Formula	Symmetry	System	Functional	Remark	Result
aqueous cleavage of the Si-Si bond of Si(OSiH3)3-SiH3 (a cluster model of silicon under its native oxide) by water	-	model with 3 extra explicit waters, reacting associatively in pure water	ωB97M-V/SMD//B3LYP-D4	this method missed its lab check	electronic energy of the reactant complex relative to the separated reactants -26.2 kJ/mol; electronic energy of the first transition state relative to the separated reactants (Si-O forms and 2 H transfers) 36.1 kJ/mol; electronic energy of the first intermediate relative to the separated reactants (adduct) 20.8 kJ/mol; electronic energy of the second transition state relative to the separated reactants (H transfer) 29.5 kJ/mol; electronic energy of the second intermediate relative to the separated reactants (adduct) 22.3 kJ/mol; electronic energy of the third transition state relative to the separated reactants (Si-Si breaks and H transfer) 60.6 kJ/mol
gaseous acnac	-	name: the neutral radical of the 4-methylamino-3-penten-2-onato ligand	CCSD(T)//ωB97X-D3(BJ)	not checked against measurements	vertical ionization energy 8.65 eV; adiabatic ionization energy (the cation is rearranged) 6.09 eV; vertical electron affinity 1.88 eV; anion vertical detachment energy 2.60 eV
the reaction SiI3OH* → SiI2OH* + I* on Si-terminated hexagonal MoSi2(10-11)	-	-	RPBE//rev-vdW-DF2	the reactant is unbound in this method, so this means little	activation barrier from the adsorbed reactant 0.90 eV
aqueous cleavage of the Si-O bond of SiF3-OSO2OH (a cluster model of SiO2 in sulfuric acid) by HF2⁻	-	associative pathway, 3 additional explicit waters, etchant concentration 1 mol/L	ωB97M-V/SMD//B3LYP-D4	this method missed its lab check; no saddle was found, so a constrained structure stands in for it	Gibbs energy of the first transition state relative to the separated reactants (Si-F forms, 25 °C) -57.6 kJ/mol
vapor-phase elimination of atomic S from HCS to give CH	-	-	r2SCAN-D4//ωB97X-D3(BJ)	not checked against measurements	bond dissociation energy at 0 K 6.30 eV
amorphous gallium zinc oxide with an atomic Ga:Zn ratio of 2:1	-	Ga atom (bonded to 5 O; 3.91 Å from the defect) at an O vacancy holding one H (charge +1; as H on metal; the missing O was bonded to 3 Ga; nearest metals Ga at 1.8 Å, Ga at 2.0 Å, Ga at 2.3 Å, Zn at 3.2 Å and Ga at 3.3 Å)	DFT-r2SCAN	not checked against measurements; a learned potential made the glass; without the cell's charged background, about 0.2 eV higher per unit of positive charge; with the core hole its sign may differ	initial-state Ga 1s binding-energy shift (relative to its element's mean in the defect-free film) 0.27 eV; initial-state Ga 1s binding-energy shift (relative to the same atom without the defect) 0.33 eV
substitutional Cu at the Ir site of the Σ5 (310)[001] symmetric tilt grain boundary in CsCl-type IrAl	-	solute at the most compressed Ir site of the GB, 1 atom per 0.85 nm²	DFT-r2SCAN	not checked against measurements	segregation energy from a substitutional site in bulk IrAl (negative if bound) 0.13 eV
bare Ru(0001)	-	reaction [C7H5O]* + HfCp(NMe2)3 → NMe2* + [C7H5O]Hf(C5H5)(NMe2)2* (HfCp(NMe2)3 = (cyclopentadienyl)tris(dimethylamido)hafnium) at a full inhibitor layer of benzaldehyde (bound by benzaldehyde → C7H5O* + ½ H2; 2.5 per nm²), less one molecule per cell,, 1.57 nm² cell	r2SCAN+rVV10	an unconfirmed saddle	reacting Hf-O distance at the transition state 2.63 Å; reacting Hf-N distance at the transition state 2.30 Å; reacting N-Ru distance at the transition state 2.79 Å
LiPd	P-6m2	single-crystalline, (10-10) top surface, I ∥ [-12-10], specularity parameter p = 0 at all surfaces	r2SCAN + a Boltzmann size-effect model	not checked against measurements; its bulk resistivity comes from a calculation that missed its lab check	square-wire resistivity at 295 K (5 nm wide) 10.2 μΩ cm; square-wire resistivity at 295 K (10 nm wide) 6.52 μΩ cm; square-wire resistivity at 295 K (20 nm wide) 4.56 μΩ cm
Ca5Au3	I4/mcm	structure optimized with r2SCAN	DFT-HSE06	-	product ρλ of resistivity and mean free path (constant mean free path, along a) 22.5 ×10⁻¹⁶ Ω m²; product ρλ of resistivity and mean free path (constant mean free path, along c) 24.8 ×10⁻¹⁶ Ω m²; product ρλ of resistivity and mean free path (constant mean free path, from the conductivity's mean over directions) 23.2 ×10⁻¹⁶ Ω m²
α-quartz SiO2	-	oxygen self-interstitial adjacent to sulfur at the oxygen position, charge -2, atom: S with 1 Si at 1.97 Å, part of the defect	r2SCAN ΔSCF	such values missed their lab check, which had only other elements	core-level S 2p binding-energy shift (relative to S on O's site at charge 0) -4.05 eV; initial-state part of the S 2p shift (relative to S on O's site at charge 0) -3.88 eV; final-state (screening) part of the S 2p shift (relative to S on O's site at charge 0) -0.17 eV
amorphous In-Zn oxide (In:Zn = 1:3)	-	Zn atom (neighbours O at 1.96, 1.99 and 2.01 Å; H at 1.78 Å; nearest metal Zn at 2.80 Å; 1.78 Å from the defect) at an O vacancy holding one H (charge +1; as H on metal; the missing O was bonded to 1 In and 3 Zn; nearest metals In at 1.9 Å, Zn at 2.0 Å, Zn at 2.0 Å, Zn at 2.3 Å and Zn at 3.4 Å)	DFT-r2SCAN	not checked against measurements; a learned potential made the glass; includes a lasting rearrangement of the glass; without the cell's charged background, about 0.2 eV higher per unit of positive charge; with the core hole its sign may differ	initial-state Zn 1s binding-energy shift (relative to its element's mean in the defect-free film) 0.56 eV; initial-state Zn 1s binding-energy shift (relative to the same atom without the defect) 0.56 eV
an isolated pair of neutral Si and Hg atoms	-	lowest electronic state found, head-on collision, by centre-of-mass energy	scalar-relativistic CCSD(T)	not checked against measurements	distance of closest approach (at 1000 eV) 0.583 Å
otherwise clean GaN(11-20)	-	reaction OH* → O* + H* (decomposition of an adsorbed fragment; the group's H moves to a surface N atom that is three or more bonds from its site, and its O atom bonds to a surface Ga atom that is two bonds from its site) at two bonded surface atoms (Ga-OH and N-H), simulation box cross-sectional area: 1.14 nm2	r2SCAN+rVV10	-	H-N distance at the transition state (a bond that the reaction forms) 1.14 Å; O-Ga distance at the transition state (a bond that the reaction forms) 2.22 Å; O-H distance at the transition state (a bond that the reaction breaks) 1.43 Å; lower bound on the transition state's imaginary frequency 722 cm-1
the aqueous oxidation of the Si-Si bond of Si(OH)-Si under the dimer of a nine-atom cage cut from Si(100) and capped with H (a cluster model of silicon) by H2O2	-	3 further explicit waters, etchant at 1 mol/L, multistep oxidation	r2SCAN-D4/SMD//B3LYP-D4	this method missed its lab check	Gibbs energy barrier at 25 °C (largest rise from the reactants or any minimum reached first) 60.6 kJ/mol; log10 of the Eyring rate per bond in s⁻¹ (25 °C, 1 mol/L of etchant) 2.2
hydroxylated wurtzite ZnO(0001) (5.6 bridging OH/nm²)	-	C atom (in C2H5O3Zn; bonded to 2 H, C and Zn) of the adsorbed product of the step O-ZnEt* + O3 → O-Zn(CH2CH2-OOOH)* (earlier: ZnEt2 binds at O-H and loses Et as C2H6), areal coverage of 0.92 per square nanometer	r2SCAN on r2SCAN+rVV10 geometries	the slab has an unscreened polarization field; the product may have lower forms	Bader charge of C (ground state) -0.26 e; Bader charge of C (with the core hole, counting its charge) -1.13 e; adsorbate's gain of Bader electrons with the core hole (which overstates the charge transfer) 0.22
the gas-phase reaction WI6 → WI5 + I	-	-	PBE0-D3(BJ)	-	W-I distance to the leaving ligand in the reactant 2.679 Å; total Wiberg-Mayer bond order to the leaving ligand 0.98; relaxed force constant of the bond that breaks 111 N/m; Bader charge on the leaving ligand in the reactant -0.28 e; electronic dissociation energy to unrelaxed fragments 188 kJ/mol
amorphous indium gallium oxide with an atomic In:Ga ratio of 3:1	-	O atom (bonded to 4 In; 2.71 Å from the defect) at an O vacancy (charge +2; the missing O was bonded to 4 In and 1 Ga; nearest metals Ga at 2.2 Å, In at 2.2 Å, In at 2.4 Å, In at 2.5 Å and In at 2.6 Å)	DFT-r2SCAN	not checked against measurements; a learned potential made the glass; includes a lasting rearrangement of the glass; without the cell's charged background, about 0.2 eV higher per unit of positive charge; with the core hole its sign may differ	initial-state O 1s binding-energy shift (relative to its element's mean in the defect-free film) 0.43 eV; initial-state O 1s binding-energy shift (relative to the same atom without the defect) 0.57 eV
baddeleyite-type HfO2	-	oxygen vacancy adjacent to nitrogen at the oxygen position, charge +3, on the O site with 3 Hf at 2.04 to 2.14 Å, atom: O with 1 N at 1.53 Å and 2 Hf at 2.06 to 2.17 Å, 1.5 Å from the defect	r2SCAN ΔSCF	such values missed their lab check	core-level O 1s binding-energy shift (relative to the same site in the perfect crystal) 2.11 eV; core-level O 1s binding-energy shift (relative to the mean over O's sites in the perfect crystal) 1.87 eV; initial-state part of the O 1s shift (relative to the same site in the perfect crystal) 2.22 eV; final-state (screening) part of the O 1s shift (relative to the same site in the perfect crystal) -0.11 eV
HCl attack on GeH(GeH3)2–OH (molecular model of germanium) in water with cleavage of the Ge–O bond	-	reactants plus 3 explicit H2O, preformed etchant complex conc. 1 M, associative mechanism, alt. to lowest path found	r2SCAN-D4/SMD//B3LYP-D4	this method missed its lab check; rough, as a constrained structure stands in for a saddle	Gibbs energy barrier at 25 °C (largest rise from the reactants or any minimum reached first) 40.7 kJ/mol
Zr-doped tetragonal HfO2 (P42/nmc, 50% cation substitution) with dopants sequentially filling adjacent cation planes perpendicular to the a axis of the polar phase	-	Hf16Zr16O64 supercell, cell shape and volume relaxed to zero stress	DFT (LDA)	the same calculation in r2SCAN+rVV10 missed its lab check; functionals disagree widely	mean static permittivity (at fixed strain) 48.0; lowest principal static permittivity (at fixed strain) 19.1; middle principal static permittivity (at fixed strain) 60.6; highest principal static permittivity (at fixed strain) 64.3
zinc-blende InP	F-43m	interstitial P, charge +2, spin 1/2, about C3v symmetry, nucleus: In with 4 P at 2.55 to 2.57 Å, 5.76 Å from the atom with the most spin	DFT-HSE06	this charge is never the stable one; the isotropic part lacks core polarization	isotropic ¹¹⁵In hyperfine coupling a 30.1 MHz; axial ¹¹⁵In hyperfine coupling b (A∥ = a + 2b) 5.92 MHz
ZnF2(110)	-	top Zn atom (originally bonded to 5 F) carrying 2 NH3, 1.65 nm² cell	r2SCAN+rVV10	a state may be metastable	Bader charge of the Zn atom 1.42 e; total Bader charge of the ligands 0.27 e; outward displacement of the Zn atom 1.21 Å; length of the Zn atom's shortest bond to the surface 2.05 Å; number of the Zn atom's remaining bonds to the surface 3
gas-phase protolysis Ni(CH2CHCH2)Cp + HCOOH → Ni(CH2CHCH2)(HCOO) + CpH	-	-	r2SCAN-D4//ωB97X-D3(BJ)	the same calculation in ωB97M-V missed its lab check on transition metals' reaction enthalpies	reaction enthalpy at 298 K 40.1 kJ/mol